Simulation summary

Al(CH₃)₃ on Al/Ir-terminated IrAl(110) in the presence of preadsorbed chlorine (7.8 × 10¹⁴ atoms/cm²), surface cell area 1.02 nm² by rev-vdW-DF2 (remark: the layer rearranges into a higher form than its reference, and a lower one may exist; it may split as it lands) → d_min(C–Ir), adsorbate C to surface Ir 2.17 Å, d_max(Al-C) within the adsorbate 2.41 Å